First-principles data

- first transition state in the aqueous cleavage of the Si-Si bond of Si(OH)3-SiH3 (a cluster model of silicon) by water, 2 further explicit waters, in pure water, associative path; at this point: Si-O forms and 2 H transfers: B3LYP-D4/C-PCM distance between the central Si and the leaving Si 2.368 Å, imaginary frequency magnitude 378 cm^-1, Si-O distance (forming bond) 1.798 Å, bond angle between the attacking and departing groups 88 °
- intermediate in the aqueous oxidation of the Si-Si bond of SiF-Si under the dimer of a nine-atom cage cut from Si(100) and capped with H (a cluster model of silicon) by HO2⁻, 3 further explicit waters, etchant at 1 mol/L, multistep oxidation; at this point: adduct: B3LYP-D4/C-PCM distance between the central Si and the leaving Si 2.372 Å, new Si–O bond length 1.759 Å, angle between the newly formed bond and the leaving-group bond 130 °
- second intermediate in the aqueous cleavage of the Si-Si bond of SiH2F-SiH3 (a cluster model of silicon) by F⁻, 3 further explicit waters, etchant at 1 mol/L, associative path; at this point: with the bond broken and a new group on the center: B3LYP-D4/C-PCM distance between the central Si and the leaving Si 3.852 Å
- reaction SiCl4(g) + Si2H6(g) → SiH3SiCl3(g) + SiH3Cl(g): ωB97X-D3(BJ) Si-Si distance (new bond in the first product) 2.31 Å, Si-Si Mayer bond order (new bond in the first product) 0.94, Hirshfeld (stockholder) charge on the silicon atom at the site of reaction in the first product 0.26 e, Si-Cl bond length in the second product (bond formed by the reaction) 2.05 Å, Mayer's bond order for the new silicon-chlorine bond in the second-listed product 1.13, Hirshfeld charge on Si in the second product 0.34 e